First-principles data

crystal, space group, system, theory, ionization potential [eV]
FrOsF₆, "R3̄, rhombohedral", "(112̄0) surface plane, 12.1 Å thick film", hybrid DFT (HSE06), 8.47
MgHfNi2Bi2, I-42d, "(110) surface, 4.4 Å film", DFT (PBEsol), 3.99